BaAgAu in P$\bar{6}$m2 was studied in DFT-r2SCAN, where its field gradient Vzz (Ba) equals -0.62 ×10²¹ V/m², its field gradient's asymmetry (Ba) equals 0.00, its quadrupole coupling size (Ba) equals 3.54 MHz, its highest NQR line (Ba) equals 1.77 MHz, its field gradient Vzz (Ag) equals 10.3 ×10²¹ V/m² and its field gradient's asymmetry (Ag) equals 0.00.

Within DFT-r2SCAN, SrAlH$_{4}$I in C2/m is found to have a field gradient Vzz (Sr) of -0.99 ×10²¹ V/m², a field gradient's asymmetry (Sr) of 0.87, a quadrupole coupling size (Sr) of 7.28 MHz, a highest NQR line (Sr) of 1.13 MHz, a field gradient Vzz (Al) of 1.94 ×10²¹ V/m² and a field gradient's asymmetry (Al) of 0.42.

Within DFT-r2SCAN, V$_{6}$MnGa$_{5}$ in Cmmm is found to have a field gradient Vzz (Mn) of -6.20 ×10²¹ V/m², a field gradient's asymmetry (Mn) of 0.01, a quadrupole coupling size (Mn) of 49.4 MHz and a highest NQR line (Mn) of 14.8 MHz.

Within DFT-r2SCAN, Zr$_{3}$Ni$_{2}$AuAl$_{3}$ in P$\bar{6}$2m is found to have a field gradient Vzz (Zr) of 6.52 ×10²¹ V/m², a field gradient's asymmetry (Zr) of 0.96, a quadrupole coupling size (Zr) of 27.7 MHz, a highest NQR line (Zr) of 7.38 MHz, a field gradient Vzz (Ni) of 1.12 ×10²¹ V/m² and a field gradient's asymmetry (Ni) of 0.00.